Simulation summary

PtPdAg4 (Pmmm, orthorhombic); EAM (force field); shear modulus (VRH average): 42.42 GPa; Young's modulus (Voigt–Reuss–Hill average): 115.9 GPa; ν_H: 0.366; aggregate compressional wave velocity V_P: 3.954 km s⁻¹; polycrystalline shear wave velocity: 1.819 km s⁻¹; θ_D from elastic constants: 243.0 K
MgCdZn2Se4 (P-42m, tetragonal); PBEsol; directionally averaged hole effective mass (harmonic mean): 0.281 mₑ; shear modulus (VRH average): 20.36 GPa; Young's modulus (Voigt–Reuss–Hill average): 54.54 GPa; C11: 71.30 GPa; C12: 47.89 GPa
BaPdCdGa (R3m, rhombohedral); HSE06 (remark: without LO-TO splitting); ω_max(Γ): 160 1/cm
Ga2Al2N3As (P3m1, trigonal), P = 20 GPa; PET-MAD-S 1.6 (machine-learned potential); lowest q = 0 optical phonon frequency ν_opt (minus sign if imaginary): 70.01 1/cm
Hf2SnSe6 (P-3m1, trigonal); HSE06+D3(BJ); cell volume per atom: 24 Å^3/atom
RbNaCdSe2 (I-4m2); PBEsol+D3; formation energy: -1.0 eV/atom
In3Ga2As4Sb (R3m, rhombohedral), +2% biaxial strain parallel to (0001); r²SCAN; lowest q = 0 optical phonon frequency ν_opt (minus sign if imaginary): 30.53 1/cm
monoclinic BaCO3, P = 8 GPa; HSE06+BSE; binding energy of the lowest zero-momentum exciton: 2.094 eV; RI at 589 nm (incl. excitons): 1.916 [measured: BaCO3 (Pnma) at ambient pressure: refractive index 1.6 (pigment)]